Simulation summary

* reaction Al(C2H5)3* → Al(C2H5)2* + C2H5* on Al/Ni-terminated NiAl(110) precovered with 2.4 dmap per nm², 1.64 nm² cell, dmap: 1-dimethylamino-2-propoxide: harmonic transition-state theory on rev-vdW-DF2 (remark: this method missed its lab check on clean surfaces' barriers; the layer has a lower arrangement that the search missed; the saddle has no imaginary mode on a rigid slab; any barrier to entering the layer is left out; may be too fast, as any rise to the separated fragments isn't counted) log10 of the reactive sticking coefficient at 300 °C, neglecting site blocking by the layer -10.5
* amorphous SiO<sub>2</sub> with 4.1 OH/nm², band of the symmetric C-H stretch of CH3 bonded to N (2 modes per cell) at the reacting site before the step O-H* + (O)2Hf(NEtMe)2* → (O)3Hf(NEtMe)* + HNEtMe (earlier: Hf(NEtMe)4 binds at O-H and loses NEtMe as HNEtMe, then the grafted group loses NEtMe as HNEtMe to another O-H), 1.5 nm² supercell: DFT-PBEsol (remark: such values missed their lab check in r2SCAN+rVV10; one small patch, and a learned potential made the glass) intensity-weighted mean harmonic frequency 2882 cm-1
* Si(110) covered with hydrogen except at the reacting site, band of the antisymmetric Ge-H stretch of GeH3 bonded to Ge (one mode per cell) at the reacting site after the step Ge2H6(g) → GeH3* + GeH3* (at two bonded surface atoms (bare Si and bare Ge)), 1.3 nm² supercell: DFT-PBEsol (remark: not checked against measurements; the product may have lower forms) infrared intensity per cell for polarization perpendicular to the surface 1.5 km/mol
* amorphous In-Ga-Zn oxide (In:Ga:Zn = 1:4:1), nearest metal to an H on metal at interstitial H (charge -1): LAK ΔSCF on r2SCAN geometries (remark: not checked against measurements; a learned potential made the glass; without the cell's charged background, about 0.2 eV higher per unit of positive charge; some sites include a lasting rearrangement of the glass; most sites probably have a lower form) In 3d core-level shift (CLS) averaged over 6 In sites and referenced to the mean In binding energy in the defect-free film -0.17 eV, lower end of the range of In 3d binding-energy shifts ΔE<sub>b</sub> at 6 In sites (zero at the In mean of the film without defects) -0.52 eV, maximum ΔE<sub>B</sub>(In 3d) over 6 In-occupied sites, referenced to the mean for In in the defect-free film 0.16 eV, ΔBE(In 3d) vs. the defect-free film's In mean, avg. of the 3 sites bonded to 4 O + 1 H -0.21 eV, ΔBE(In 3d) vs. the defect-free film's In mean, avg. of the 3 sites bonded to 5 O + 1 H -0.13 eV, Zn 2p core-level shift (CLS) averaged over 5 Zn sites and referenced to the mean Zn binding energy in the defect-free film 0.00 eV
* zircon (ZrSiO<sub>4</sub>), defect pair of P incorporated on the Si sublattice and P incorporated on the Si sublattice, charge 0, Cs symmetry, atom: the defect's P with the longer distance to its nearest O, with 3 O and 1 Si as neighbours: DFT (r2SCAN) (remark: the structure may be metastable in r2SCAN) highest local vibrational mode (LVM) frequency with only this atom allowed to move 735 cm-1, Einstein wavenumber along the intermediate principal axis (all other atoms fixed) 583 cm-1, Einstein-oscillator wavenumber ν̃_E for one atom vibrating along its axis of smallest force constant in an otherwise rigid lattice 568 cm-1
* gas-phase ligand exchange Si(CH<sub>3</sub>)<sub>3</sub>(N(CH<sub>3</sub>)<sub>2</sub>) + GeH<sub>4</sub> → SiH(CH<sub>3</sub>)<sub>3</sub> + GeH<sub>3</sub>N(CH<sub>3</sub>)<sub>2</sub>: r2SCAN-D4//ωB97X-D3(BJ) (remark: not checked against measurements) ΔH of reaction at 298 K 58.2 kJ/mol
* orthorhombic antipolar Hf<sub>0.5</sub>Zr<sub>0.5</sub>O<sub>2</sub> (space group No. 61, Pbca) containing titanium on 12.5% of its cation sites, epitaxially strained to the (111) plane of the polar phase at +2% biaxial strain, in its own lowest-energy orientation, single Hf<sub>14</sub>Zr<sub>14</sub>Ti<sub>4</sub>O<sub>64</sub> SQS: r2SCAN+rVV10 mean net Bader charge of Ti 2.35 e, mean net Bader charge of Hf 2.73 e, mean net Bader charge of Zr 2.69 e, mean net Bader charge of O -1.33 e
* aluminum and tungsten co-doped HfO<sub>2</sub>, antipolar orthorhombic phase (Pbca), at 6.25% and 3.12% of cation sites, respectively, fully relaxed Hf<sub>29</sub>Al<sub>2</sub>WO<sub>64</sub> supercell, one special quasi-random structure: DFT-PBEsol (remark: not checked against measurements) ΔE relative to the polar Pca2_1 phase -2.3 meV per formula unit
* hydroxylated rutile SnO<sub>2</sub>(110) with 4.7 on-top OH and 4.7 bridging OH per square nanometre, reaction OH* + MeOH → OMe* + H2O (surface group's replacement), surface cell area 1.29 nm²: r2SCAN+rVV10 (remark: sensitive to the slab's thickness) product-state bond length of the newly formed Sn–O bond 2.03 Å
* zinc-blende SiGe [F-43m], Ag on Si's site, an ordered alloy, charge +1, spin 1, about Cs symmetry, nucleus: Ag with 4 Ge at 2.52 to 2.58 Å, part of the defect, 2.52 Å from the atom with the most spin: PBEsol on HSE06 geometries N↑ − N↓ in the atom's Voronoi cell 0.229 electrons
* gaseous Se(OEt), name: ethoxoselenium: binary-encounter-Bethe (BEB) theory on G0W0 levels//ωB97X-D3(BJ) (remark: not checked against measurements) total electron-impact ionization cross section at 70 eV 11.7 Å², total electron-impact ionization cross section at 100 eV 11.3 Å², total electron-impact ionization cross section at 200 eV 8.92 Å², total electron-impact ionization cross section at 500 eV 5.20 Å², total electron-impact ionization cross section at 1000 eV 3.14 Å²
* the gas-phase dissociative ionization e⁻ + La(NHMe)3 → La(NHMe)2⁺ (rearranged) + NHMe + 2 e⁻: PBE0-D3(BJ)//ωB97X-D3(BJ) (remark: not checked against measurements) thermochemical threshold E<sub>th</sub>(0 K) 8.17 eV